Computed values

PBEsol gives Ga3P2Sb (space group P3m1) a cell volume per atom of 22.7 A^3/atom.
BLYP gives Rh2O3(II)-type In<sub>2</sub>O<sub>3</sub> (+2.25% shear, axes [010] and [100]) a calculated direct band gap of 0.757 eV. As measured, unstrained In2O3 (bixbyite, Ia-3) has a band gap of 2.9 eV (direct).